Computed values

compound & symmetry & functional & E$_{f}$ [eV per atom] \\
\hline
ScAl3O6 & R3 & HSE06 & -3.2 \\
ScMn$_{5}$Ga$_{7}$ & Imm2, #44 & r2SCAN & -0.2 \\